Computed values

Ba2BiTaSe6 (Fm-3m); DFT (PBE) (remark: doubtful); mean electron mass: 0.16 m_e
AgBrClIn (Amm2), -1% uniaxial strain along [100]; rev-vdW-DF2; mean electron mass: 0.39 m_e
Ge2Te5Y2 (P-3m1); rVV10; mean electron mass: 0.18 m_e
tetragonal KNbO3, -1.5% uniaxial strain along [110]; DFT (PBEsol); mean electron mass: 0.39 m_e
orthorhombic N2SiZn, +1% biaxial strain in the (001) plane; PBE+D3(BJ)+U; mean electron mass: 0.34 m_e
CdO4SnZn (Pmma), +0.8% biaxial strain in the (001) plane; DFT (PBE); mean electron mass: 0.15 m_e
Tl5Cl4I (P4/mmm); WC (remark: doubtful); mean electron mass: 0.28 m_e
CdPb3SeTe3 (Amm2); DFT (PBEsol); mean electron mass: 0.21 m_e
ordered W0.25Mo0.75S2 (Imm2); r2SCAN meta-GGA (remark: doubtful); mean electron mass: 0.57 m_e
Ag2CO3 (P63/mmc); PBE+D3(BJ); mean electron mass: 0.50 m_e
ceria (CeO2); DFT-LDA (remark: doubtful); mean electron mass: 3.29 m_e
2H-PbI2 (P-3m1), -1.2% biaxial strain in the (0001) plane; PBE+D3(BJ); mean electron mass: 0.31 m_e
Mg6SeTe7Zn2 (Imm2), -2.25% biaxial strain in the (001) plane; TPSS (remark: doubtful: the result may have an error that comes from the set-up or the analysis); mean electron mass: 0.56 m_e
Bi4Mg3Y2 (P-43m); DFT (PBEsol); mean electron mass: 0.14 m_e
ordered Hf0.5Ti0.5O2 (C2/m); DFT (PBE); mean electron mass: 3.17 m_e
AlIn2N8Sc5 (P3m1), on the lattice of In2Ga5AlN8; DFT (PBE); mean electron mass: 0.41 m_e
Br2HfN2Zr, freestanding sheet, +6% uniaxial strain in its plane, at right angles to a shortest lattice vector; r2SCAN meta-GGA; mean electron mass: 0.57 m_e
SnZnO2 (Cmc21); r²SCAN+rVV10; mean electron mass: 0.24 m_e
Al2AsIn4P5 (Pmm2); DFT (PBEsol); mean electron mass: 0.10 m_e
HfO4Si (P-6m2), -4.5% biaxial strain in the (0001) plane; r²SCAN+rVV10; mean electron mass: 0.71 m_e
BaCaTi2O6 (P4/mmm), +4.5% shear strain between [110] and [001]; DFT (PBEsol); mean electron mass: 0.55 m_e
Al3GaIn2N6 (Cm), +1.5% biaxial strain in the (001) plane, other dimensions held; PBE+D3; mean electron mass: 0.17 m_e
HfSi3C4 (P3m1); GFN1-xTB (tight binding); mean electron mass: 3.69 m_e
BiSb5Se9, freestanding sheet; WC; mean electron mass: 0.11 m_e
MoS2, freestanding sheet; DFT (PBE); mean electron mass: 0.45 m_e
ClNdO (Cmme); DFT (PBEsol) (remark: doubtful: the gap is so narrow that the bands may be inverted); mean electron mass: 5.34 m_e
AlN2Y (R-3m); DFT (PBEsol); mean electron mass: 0.31 m_e
barium monoferrite (BaFe2S4), +0.8% biaxial strain in the (001) plane; r2SCAN meta-GGA (remark: doubtful); mean electron mass: 3.06 m_e
Ge2SbScTe5 (P3m1), +3% biaxial strain in the (0001) plane; GLLB-SC (remark: doubtful); mean electron mass: 0.35 m_e
InLiO2 (P63/mmc); r2SCAN meta-GGA; mean electron mass: 0.33 m_e
ordered In0.5Ga0.5N (P3m1), -1.5% biaxial strain in the (11-20) plane; DFT (PBE) (remark: doubtful: the gap is so narrow that the bands may be inverted); mean electron mass: 0.05 m_e
CdMo2O8Zn (P2), -0.8% biaxial strain in the (100) plane; DFT (PBEsol); mean electron mass: 1.47 m_e